Calculated properties

crystal, symmetry, system, method, remark, result
orthorhombic AlCa₂Ge₂, No. 72, (0 1 0) surface plane, RPBE, -, adsorption energy of N by RPBE 0.11 eV
rhombohedral Hf₅TlN₄, No. 166, -, r²SCAN, -, net magnetic moment 0.00 μB per atom
orthorhombic Ni₅GeO₁₀B₂, No. 62, neutral O vacancy (V_O), r2SCAN+U, -, change of the net moment by a vacancy 0.00 μB
cubic Hf₇ThO₁₆, No. 225, -, r2SCAN0, -, formation energy -3.82 eV per atom
scheelite-type YAsO₄, -, -, r2SCAN+rVV10, -, net magnetic moment 0.00 μB per atom
rock salt ZrN, -, (1 0 0) surface plane, the study of adsorption in HSE06 (starting from r2SCAN's structures), -, adsorption energy of CO by HSE06 -0.888 eV
Co2Ge3, C2/c, -, r²SCAN, the magnetic order is undecided, largest atomic moment 0.10 μB; magnetisation 0.03 T; size of the spin polarisation at Fermi level 42 %; lead of parallel spins over the best other order 1 meV per magnetic atom
alpha-Pd₃Mg, No. 139, (0 0 1) surface plane, r²SCAN, -, surface energy 1.60 J/m²